{"formula": "CaLiPO4", "sg": "P31c, no. 159", "xc": "r²SCAN", "principal component of the electric field gradient at the lithium site [×10²¹ V/m²]": -0.148, "quadrupole asymmetry parameter for lithium": 0.72, "Li quadrupolar coupling constant CQ (absolute value) [MHz]": 0.143, "highest Li NQR frequency [MHz]": 0.078, "principal component of the electric field gradient at the calcium site [×10²¹ V/m²]": -2.48, "quadrupole asymmetry parameter for calcium": 0.66}